AsSBr in P$\bar{1}$, under 2 GPa pressure
functional: DD-r²SCANH
calculated band-gap energy: 1.85 eV
lab value: AsSBr (phase not stated) at ambient pressure: band gap 2.5 eV (temperature dependence of conductivity)

SnCoMn$_{2}$ in F$\bar{4}$3m
functional: AM05
remark: doubtful: the run may have ended in a false, metastable or unconverged electronic or spin state
spin polarization P close to the Fermi level: -59.73 %
maximum site-projected spin moment: 3.261 μ_B